DFT results

Task: estimate the r2SCAN result for Sn on Ge's site at the perfect screw dislocation in Ge in Fd-3m (Burgers vector 1/2⟨110⟩, line along ⟨110⟩, core structure: glide set, reconstructed with a double period, one defect per 16.1 Å of line).
Answer: shortest interatomic distance from Sn in the bulk crystal (charge state 0) 2.59 Å, Löwdin atomic charge on Sn in the bulk (q = 0) 0.26 e and relaxation volume in the bulk, charge state 0 11.0 Å3

Task: estimate the PBEsol result for substitutional Sn on the Al site at the 1/2⟨110⟩ edge dislocation in aluminum in Fm3̄m, No. 225 (Burgers vector b = 1/2⟨110⟩, ξ = ⟨112⟩, glide on (111), linear defect density of 1 per 9.8 Å).
Answer: shortest interatomic distance to Sn at the core 2.83 Å, q_Löwdin(Sn) at the dislocation core 0.14 e, core-centre distance of the minimum-energy site 1.5 Å and excess Voronoi cell volume at its preferred segregation site in the solute-free core 7.4 %

Task: estimate the r2SCAN result for Sn_Si at a Lomer edge dislocation in silicon in Fd3̄m, No. 227 (Burgers vector 1/2⟨110⟩, line along ⟨110⟩, glide plane (001), core structure: 5/7 ring, one defect per 15.4 Å of line) (remark: the crystal between the cell's cores is strongly sheared).
Answer: shortest bond length of Sn at the dislocation core in the 0 charge state 2.61 Å, Loewdin partial charge of the tin atom at the dislocation core, for overall defect charge 0 0.16 e, distance r from the core center, most stable site, charge state 0 3.0 Å and Voronoi excess volume, before segregation, of its most favourable core site at charge 0 20.7 %